Simulation summary

Zn$_\text{Ga}$ in orthorhombic Sn$_4$GaMg$_3$ (Pmmm, #47) (1-in-4 replacement) was studied in r2SCAN meta-GGA, where its change in volume per atom equals -0.539 %.
Within r2SCAN meta-GGA, Br substituting for F (2-fold site) in FeAg3F7 (Cmmm) (14.3% Br) (remark: not the ground state) is found to have a change in volume per atom of 15.15 %.
Pb$_\text{In}$ (5-fold site) in rhombohedral In$_2$Mg$_3$O$_6$ (R3m, #160) (1-in-6 replacement) was studied in r2SCAN meta-GGA, where its change in volume per atom equals 1.565 %.
Within r2SCAN meta-GGA, Zn$_\text{Al}$ in rhombohedral Al$_2$InSc$_4$N$_7$ (R-3m, #166) (25% Zn-doped) (remark: doubtful: the cells may differ in a second way, such as a distortion that only some of them made, so their differences needn't come from the stated change) is found to have a change in volume per atom of 2.588 %.
Within DFT (PBEsol), Au$_\text{Cd}$ in cubic Cd$_3$Ni (Pm-3m, #221) (16.7% Au-doped) (remark: doubtful) is found to have a change in volume per atom of -2.372 %.
Within r2SCAN meta-GGA, Y substituting for Ba (10-fold site) in Ba3AlO5 (I4/mcm) (1 in 24) is found to have a change in volume per atom of -0.143 %.
Ge$_\text{Al}$ in τ-manganese aluminum (P4/mmm, #123) (1-in-16 replacement) was studied in r2SCAN meta-GGA (remark: doubtful: the k-mesh, or the interpolation on it, may be too coarse), where its change in volume per atom equals 0.973 %.
Sn substituting for Fe in L12 Fe3Pt (Pm-3m) (1 in 24) was studied in r2SCAN meta-GGA (remark: doubtful: the cells may differ in a second way, such as a distortion that only some of them made, so their differences needn't come from the stated change), where its change in volume per atom equals 1.926 %.
Within HSE06 hybrid DFT, O substituting for F (site 1 of 2) in NaCoF3 (Cmcm) (1 in 18) (remark: doubtful: the run may have ended in a false, metastable or unconverged electronic or spin state) is found to have a change in volume per atom of -0.617 %.
Pd substituting for Co in B2 CoGa (Pm-3m) (1 in 16) was studied in r2SCAN meta-GGA (remark: doubtful: the cells may be in different spin or electronic states, so their differences needn't come from the stated change), where its change in volume per atom equals 2.856 %.